gaseous MgH(tBu), name: (tert-butyl)hydridomagnesium
functional: ωB97X-D3(BJ)
stockholder (Hirshfeld) charge on Mg: 0.57 e
Hirshfeld charge of the monatomic H ligand on the Mg center: -0.26 e
Hirshfeld charge on the tert-butyl group: -0.31 e